Calculated properties

r2SCAN+rVV10 run on AgBSe2 (P-1), sheet, 2 layers finished: hole effective mass (harmonic mean over directions) = 1.770 m_0
DFT-PBEsol run on Ga5As3Se3 (Pmm2, No. 25) finished: hole effective mass (harmonic mean over directions) = 0.407 m_0, VRH shear modulus G = 27.16 GPa, Young's modulus E in the Hill approximation = 68.40 GPa, Poisson's ratio (Hill) = 0.259, polycrystalline longitudinal sound velocity = 4.025 km/s, aggregate shear-wave velocity V_S = 2.295 km/s
DFT-r2SCAN run on Ag2HgSiS4 (I-42m, No. 121) finished: hole effective mass (harmonic mean over directions) = 0.934 m_0, VRH shear modulus G = 16.46 GPa, Young's modulus E in the Hill approximation = 45.43 GPa, elastic tensor component C11 = 77.93 GPa, elastic tensor component C12 = 56.54 GPa, elastic tensor component C13 = 55.00 GPa
DFT-PBEsol run on Cd8Te3Se4S (Cm, No. 8) finished: hole effective mass (harmonic mean over directions) = 0.157 m_0, mixing energy relative to Cd2SeS and Cd2TeSe in the Pmc21 structure = 10.55 meV/atom
DFT-HSE06 run on NaIBr3 (P-1, No. 2) (remark: doubtful) finished: hole effective mass (harmonic mean over directions) = 0.864 m_0
SCAN+rVV10 run on MgGaAlSe2STe (P1, No. 1) (remark: doubtful) finished: hole effective mass (harmonic mean over directions) = 1.035 m_0
DFT-r2SCAN run on K2B4BiPO12 (P-1, No. 2) (remark: doubtful) finished: hole effective mass (harmonic mean over directions) = 3.958 m_0
TASK run on RbNbI2Cl4 (P-1) (remark: doubtful) finished: hole effective mass (harmonic mean over directions) = 1.905 m_0
DFT-PBEsol run on Ta3VO10 (P1, No. 1) finished: hole effective mass (harmonic mean over directions) = 4.190 m_0, mixing energy relative to Ta2O5 and V2O5 in the C2/c structure = 17.75 meV/atom
r2SCAN+D3(BJ) run on ordered Al0.5Ga0.5Se (Cm, No. 8) finished: hole effective mass (harmonic mean over directions) = 0.404 m_0, VRH shear modulus G = 18.75 GPa, Young's modulus E in the Hill approximation = 46.74 GPa, mixing energy relative to GaSe and AlSe in the R-3m structure = -20.65 meV/atom, Poisson's ratio (Hill) = 0.247
r2SCAN+SOC run on Ca6SnSiNF (F-43m, No. 216) finished: hole effective mass (harmonic mean over directions) = 0.090 m_0
optPBE-vdW run on MgHgI2 (R-3m) finished: hole effective mass (harmonic mean over directions) = 1.458 m_0
DFT-r2SCAN run on K2NaI3 (Immm, No. 71) finished: hole effective mass (harmonic mean over directions) = 1.100 m_0
rSCAN run on ordered InSe0.75S0.25, two-dimensional structure (remark: doubtful) finished: hole effective mass (harmonic mean over directions) = 3.849 m_0
DFT-r2SCAN run on BaSrAg4Sn2S4Se4 (P2, No. 3) finished: hole effective mass (harmonic mean over directions) = 0.400 m_0, mixing energy relative to BaAg2SnS2Se2 and SrAg2SnS2Se2 in the C2 structure = -0.406 meV/atom
DFT-r2SCAN run on K2PtTe2 (Immm, No. 71) finished: hole effective mass (harmonic mean over directions) = 1.376 m_0
DFT-PBEsol run on AgInSe2O8 (C2/m) (remark: doubtful) finished: hole effective mass (harmonic mean over directions) = 3.275 m_0
r2SCAN+D3(BJ) run on Hg3InGa2Te3I3 (P31m, No. 157) finished: hole effective mass (harmonic mean over directions) = 0.346 m_0, VRH shear modulus G = 11.25 GPa, Young's modulus E in the Hill approximation = 28.58 GPa, mixing energy relative to HgGaTeI and HgInTeI in the P3m1 structure = 0.302 meV/atom, Poisson's ratio (Hill) = 0.270
r2SCAN+D3(BJ)-ATM run on In2Ga4Te3S3 (Cm), sheet, 1 layer finished: hole effective mass (harmonic mean over directions) = 0.277 m_0
r2SCAN+D3(BJ) run on Ca5MgTe6 (C2/m, No. 12) finished: hole effective mass (harmonic mean over directions) = 0.351 m_0
r2SCAN+D3(BJ) run on Bi3SbS8 (Cm, No. 8) (remark: doubtful) finished: hole effective mass (harmonic mean over directions) = 0.412 m_0
TPSS run on InAlGa4PAs5 (Cm, No. 8) finished: hole effective mass (harmonic mean over directions) = 0.121 m_0
DFT-r2SCAN run on KNaTlPO4 (I-4) (remark: doubtful) finished: hole effective mass (harmonic mean over directions) = 1.409 m_0
DFT-r2SCAN run on BaTiAsPO8 (P3, No. 143) finished: hole effective mass (harmonic mean over directions) = 3.016 m_0, median optical transition energy = 9.017 eV, mixing energy relative to BaTiAs2O8 and BaTiP2O8 in the P-3 structure = 4.455 meV/atom